DFT results

At the r²SCAN level, ordered Ga0.6In0.4P0.8Sb0.2 (space group Cm) (same cell size and shape as Ga3In2As4Sb) shows a calculated band gap of 0.45 eV.

According to HSE12s, scheelite LuNbO4 (space group I4_1/a) has a calculated band gap of 5.63 eV.